Computed values

Q: What does r2SCAN + Boltzmann transport with a constant mean free path give for La₃Pd₄Ge₄ (Immm) (r2SCAN-relaxed structure, a < b < c) (remark: this method missed its lab check; so anisotropic that a polycrystal's value can lie far from the mean)?
A: The apparent Hall density at T = 295 K based on the magnitude of the average RH is 3.04 ×10²² cm⁻³ and the μ_Hall/ℓ (T = 295 K, MFP ℓ in nm) is 1.16 cm²/(V s).

Task: estimate the HSE06+rVV10 on r2SCAN+rVV10 geometries result for single Pt atom on freestanding pristine monolayer 1T-TiS₂ (remark: the same calculation in r2SCAN+rVV10 missed its lab check).
Answer: Eb at the lowest-energy site, relative to the free atom (positive = bound) 4.36 eV and transition-state energy for penetration relative to the free atom -2.43 eV